Simulation summary

ordered Mg0.25Cd0.25Zn0.5O (#38), (010) surface, film 11.8 angstroms in thickness / MACE-MPA-0 (machine-learned potential) / surface energy: 2.00 J/m2
BaSeO3 (P21/m), (100) surface, 8.9 Å film / DFT (PBE) (remark: doubtful: it includes the strain energy of another functional's geometry) / surface energy: 0.47 J/m2
ordered CdSe0.5Te0.5 (#31), (100) surface, film 4.4 angstroms in thickness / PET-OMat-S (machine-learned potential) / surface energy: 0.16 J/m2
LiRuGa2 (Fm-3m), (110) surface, 4.3 Å film / PET-OMAD-S (machine-learned potential) / surface energy: 1.02 J/m2
MnP-type CrP (#62), (010) surface, film 6.0 angstroms in thickness / DFT (PBE) (remark: doubtful: it includes the strain energy of another functional's geometry) / surface energy: 2.11 J/m2
orthorhombic NaTaO3 (Pnma), (001) surface, 8.3 Å film / DFT (PBE) / surface energy: 1.10 J/m2
zinc-blende BAs, (110) surface, film 21.9 angstroms in thickness / SevenNet-l3i5 (machine-learned potential) / surface energy: 1.01 J/m2
BaNiS2 (#129), (100) surface, film 4.3 angstroms in thickness / DFT (PBEsol) / surface energy: 0.68 J/m2
ordered In0.4Ga0.6P (#44), (100) surface, film 6.0 angstroms in thickness / PET-OMAD-S (machine-learned potential) / surface energy: 0.81 J/m2
GeSnO4 (Cmmm), (010) surface, 6.6 Å film / DFT (PBE) / surface energy: 0.81 J/m2
SnS2 (#205), (110) surface, film 9.0 angstroms in thickness / optB88-vdW / surface energy: 0.09 J/m2
Si5CGe4 (#160), (11-20) surface, film 5.6 angstroms in thickness / DFT (r2SCAN) (remark: doubtful: it includes the strain energy of another functional's geometry) / surface energy: 0.96 J/m2